Simulation summary

compound & method & remark & result \\
\hline
Al_Rh defect 2.2 Å below the Rh(111) surface & rev-vdW-DF2 & this method missed its lab check on pure metals & substitution energy (Al taken from solid Al, Rh returned to solid Rh) -2.07 eV; segregation energy (from the like site 4.3 Å deep, negative if this site is favored) -0.41 eV \\
substitutional F at the Al site 4.2 Å below the Al/Ru-terminated RuAl(110) surface & rev-vdW-DF2 & this method missed its lab check on pure metals & substitution energy (F taken from gaseous HF minus ½ H2, Al returned to solid Al) 5.66 eV \\